dissociative electron attachment to gas-phase RhBr producing Rh⁻ and Br / PBE0-D3(BJ)//ωB97X-D3(BJ) (remark: not checked against measurements; includes a large, rough spin-orbit shift; an atom's spin-orbit lowering may be too small) / thermochemical threshold at 0 K: 2.18 eV
the gas-phase reaction Y(iPr)Cl2 → YCl2 + iPr / PBE0-D3(BJ) / r(Y-C), leaving ligand, reactant geometry: 2.266 Å / total Mayer-Wiberg bond order to the leaving ligand: 0.75 / relaxed force constant of the bond that breaks: 184 N/m / q_Bader(leaving ligand) in the reactant: -0.55 e / non-ZPE-corrected dissociation energy to fragments in their unrelaxed geometries: 283 kJ/mol
individual Cu adatom on Co(0001) at +3% (tensile) in-plane biaxial strain / RPBE (remark: the same calculation in r2SCAN+rVV10 missed its lab check on metal adatoms) / ΔE_ads from the free atom (negative = exothermic): -2.539 eV
H interstitial in an amorphous In-Ga mixed oxide (In:Ga = 1:2 by moles of metal), hydroxyl form, q = -1, O bound to Ga/In at 1.85/2.25 Å, next-closest O to H 1.99 Å away / DFT-r2SCAN (remark: a learned potential made the glass; this method's wavenumbers just missed their lab check) / harmonic O-H stretching frequency: 3569 cm⁻¹ / O–H bond distance: 0.973 Å / Bader charge of the hydrogen atom: 0.61 e